When V2O3F (Cc, no. 9) is calculated with r²SCAN+U+rVV10, the heat of formation is -2.67 eV/atom.

We ran DFT (PBE) on CsFeO2 (Cmce, no. 64) and found that its heat of formation is -1.50 eV/atom.

We ran r2SCAN meta-GGA on CrIr3ZnGa (P4/nmm) and found that its heat of formation is -0.33 eV/atom.

We ran r2SCAN meta-GGA on CoReF6 (R-3, no. 148) and found that its heat of formation is -2.30 eV/atom.

When BaTe2O6 (Cmcm, no. 63) is calculated with r2SCAN meta-GGA, the heat of formation is -1.68 eV/atom.

When ordered CaBr0.5Cl1.5 (Pn-3m, no. 224) is calculated with r²SCAN+rVV10, the heat of formation is -2.61 eV/atom.

We ran r2SCAN meta-GGA on KMgMnSb2 (I-4m2, no. 119) and found that its heat of formation is -0.48 eV/atom.

When UCo (I213, no. 199) is calculated with r2SCAN meta-GGA, the heat of formation is -0.13 eV/atom.